First-principles data

| crystal | system | theory | remark | surface stress f along the 7.29 Å cell axis (f > 0 for tension) [N/m] | tension-positive surface stress at right angles to the cell's 7.29 Å side [N/m] | magnitude of the surface shear stress along the 7.29 Å cell edge [N/m] |
|---|---|---|---|---|---|---|
| a free-standing (011) film of 5 cation layers cut from antipolar orthorhombic (Pbca) Hf0.5Zr0.5O2 | indexed on a 10.0 × 5.2 × 5.1 Å cell, Hf and Zr in alternate planes, bare | r²SCAN+rVV10 | not checked against measurements; it may have no barrier to the lower form; only metastable | 5.90 | -0.02 | 1.13 |